Computed values

Calculations on ZrSn3S4Se4 (C2/m, #12) with hybrid DFT (HSE06) yield a computed max. energy gap near E_F of 0.807 eV and a computed E_LUMO − E_HOMO of 0.807 eV. Calculations on substitutional N on the Te site (site 2 of 2) in mitrofanovite Pt3Te4 (substituted fraction x = 1/16) with DFT-LDA (remark: doubtful: it includes the strain energy of another functional's geometry) yield an energy of substitution of 3.15 eV. Calculations on Rb2LiVF6 (Fm-3m, #225) with DFT (r2SCAN) yield a degree of spin polarisation around E_F of 100 % and a maximum local spin moment of 1.881 Bohr magnetons. Calculations on a neutral vacant Ga site (site 3 of 3) in In2Ga3AsSb4 (Cm, #8) (supercell size: 30 atoms, reference: pure elements) with hybrid DFT (HSE06) (remark: doubtful: it includes the strain energy of another functional's geometry) yield a formation energy of 3.03 eV. Calculations on a neutral Ta-on-W antisite in Ta3W (R-3m) (32-atom cell, W-rich) with r²SCAN+SOC (remark: doubtful: it includes the strain energy of another functional's geometry) yield a formation energy of 0.08 eV. With DFT (PBEsol), we obtain for substitutional Ag on the Au site (8-fold site) in Ba3LaAu4 (P4/mmm, #123) (substituted fraction x = 1/16) an electronic density of states near the Fermi level (within about 0.4 eV) of 0.735 states/eV per atom. With SOGGA, we obtain for a (100) slab of Zr2Co2Al (P4/mbm, #127) (10.3 Å slab) a work function Φ of 3.54 eV. With DD-RSH-CAM, we obtain for Li2PbSnS2Se2 (P2) a computed energy band gap of 2.64 eV. Calculations on substitutional O on the P site (next to 3 Hf and 3 Ti) in Hf3TiBi2P2 (P3m1, #156) (25% O substitution) with DFT (r2SCAN) yield an electronic density of states near the Fermi level (within about 0.4 eV) of 0.453 states/eV per atom. Calculations on neutral antisite Ir on the Al sublattice (next to 6 Al, 4 Cu and 3 Ir) in IrAgCu2Al4 (P3m1, #156) (supercell size: 32 atoms) with DFT (r2SCAN) yield an average displacement of first-nearest-neighbor atoms away from the defect site of 0.029 Å and a maximum host-atom displacement Δr_max of 0.678 Å. With hybrid DFT (HSE06), we obtain for a (010) slab of Na5InO4 (Pmmn, #59) (3.8 Å slab) an average nearest-neighbor distance of 2.108 Å, a slab thickness d between the centres of the outermost atoms of 3.370 Å and a minimum distance between any two atoms of 2.048 Å. With HISS, we obtain for a (100) slab of Ti2PtNi2 (P4/mbm, #127) (10.1 Å slab) a work function Φ of 3.98 eV.